Calculations on a free-standing (001) slab of polar orthorhombic (Pca21) ZrO2 with 6 cation layers (c as the polar axis, negative surface decorated with H⁺ and positive surface with OH⁻, 2 of each per 1×2 cell of area 53 Å²) with HSE06 on r²SCAN+rVV10 geometries (remark: not checked against measurements; sensitive to the arrangement of H; the k-mesh can miss a band edge) yield an ionization potential (IP) on the positive-polarization side of 7.53 eV, an ionisation potential at the negatively polarised face of 6.52 eV, a P+ surface electron affinity of 2.36 eV, an Eea (negatively polarised face) of 1.36 eV and a calculated VBM–CBM gap (counting any surface states) of 5.17 eV. With r²SCAN+rVV10, we obtain for a free-standing (101) slab of polar orthorhombic (Pca21) Hf0.5Zr0.5O2 with 8 cation layers (unpassivated surfaces, lateral cell optimized, polar direction c, Hf and Zr ordered in alternate layers, areas and face polarities refer to the film as cut) (remark: not checked against measurements; the film left that phase as it relaxed, and what it became depends on the search; the k-mesh can miss a band edge) an ionization potential (IP) on the positive-polarization side of 7.12 eV, an ionisation potential at the negatively polarised face of 6.92 eV, a P+ surface electron affinity of 2.96 eV, an Eea (negatively polarised face) of 2.76 eV and a calculated VBM–CBM gap (counting any surface states) of 4.16 eV. Calculations on a free-standing (100) film of 7 cation layers cut from polar orthorhombic (Pmn21) HfO2 (indexed on a 3.4 × 5.1 × 3.8 Å cell, bare) with HSE06 on r²SCAN+rVV10 geometries (remark: this method missed its lab check; it may have no barrier to the lower form; only metastable; the k-mesh can miss a band edge) yield an ionization energy from the bulk VBM averaged over both surfaces of 6.38 eV.